DFT results

* LaPd2Ge2 (P4/nmm), spin-unpolarized: r2SCAN ρ 8.46 g/cm³, cohesive energy 4.86 eV/atom, density of states at the Fermi level 0.528 per eV per atom
* RbMg4Bi3 (P4/mmm): PBE net magnetization 0.00 μB per atom
* CrPSe3 (C2/m): r²SCAN+rVV10 ρ 4.78 g/cm³, decomposition energy ΔE_d (compound minus competing phases) 71 meV per atom, cohesive energy 3.48 eV/atom, density of states at the Fermi level 0.36 per eV per atom
* FeBe5 (F-43m): PBE ρ 3.39 g/cm³, decomposition energy ΔE_d (compound minus competing phases) 50 meV per atom, cohesive energy 4.02 eV/atom, density of states at the Fermi level 0.57 per eV per atom [observed: FeBe5 (phase not stated): density = 3.289 g/cm³ (X-ray density)]
* EuGaHF4 (P4/nmm): r²SCAN+rVV10 (remark: the magnetic order is undecided) net magnetization 1.00 μB per atom
* Rb2Fe2O3Se (R32): r2SCAN formation energy -1.57 eV/atom
* SbAsTe2Se (R3m): r²SCAN+D4 mean atomic volume 29.0 Å3/atom
* BaSbO2(OH)3 (P-1): PBE net magnetization 0.00 μB per atom
* SrCaTb3Si3 (P-31m): r2SCAN ρ 5.36 g/cm³, decomposition energy ΔE_d (compound minus competing phases) 100 meV per atom, density of states at the Fermi level 0.15 per eV per atom
* Ba2MnTiO6 (R3m): r2SCAN net magnetization 0.00 μB per atom
* RuP4H4 (C2221): r2SCAN net magnetization 0.00 μB per atom
* cubic CsCaCl3: r2SCAN mean atomic volume 31.6 Å3/atom